formula, symmetry, system, theory, substitution energy [eV]
4H-BaRuO3, P63/mmc, "Zr substituting for Ru, 1 in 8", GGA-PBEsol, -6.7